Simulation summary

At the r2SCAN on HSE06 geometries level, the Pt$_{\mathrm{Si}}$–Li$_{\mathrm{i}}$ pair in Si (charge -1, spin 1, about Cs symmetry, nucleus: Pt with 4 Si at 2.32 to 2.35 Å and 1 Li at 2.45 Å, part of the defect and with the most spin) (remark: transition-metal guests' couplings missed their lab check; the ground state is unsure; sensitive to the k-mesh; much of the isotropic part may be the PAW potential's error; rough, as it's sensitive to the k-mesh; the orbital term is left out, and may be large; in a test radical the isotropic part was over 25% off the all-electron value) shows an average of the three principal values of the ¹⁹⁵Pt hyperfine tensor of -61.5 MHz.